Calculated properties

crystal & system & method & remark & mean abs(C_Q) for ²H over 24 sites [MHz] & min abs(C_Q) for ²H over 24 sites [MHz] & maximum magnitude of the ²H quadrupolar coupling constant C_Q over 24 sites [MHz] & 1σ width of the distribution of ²H quadrupolar coupling (C_Q) magnitudes over 24 sites [MHz] & size of the quadrupole coupling C_Q of ²H (mean over the 5 sites where it's bonded to 1 Ga) [MHz] & size of the quadrupole coupling C_Q of ²H (mean over the 6 sites where it's bonded to 1 Ga and 1 Zn) [MHz] \\
\hline
low-density non-crystalline InGaZnO4 (mass density 5.53 g/cm³) & H on metal at an O vacancy holding one H (charge -1; with two electrons trapped on metals) & r2SCAN & such values missed their lab check, which had only other elements; a learned potential made the glass; some sites may ionize in a larger cell; some sites aren't minima in HSE06; some sites include a lasting rearrangement of the glass; most sites are probably less stable than at charge +1 & 0.066 & 0.023 & 0.090 & 0.015 & 0.073 & 0.073 \\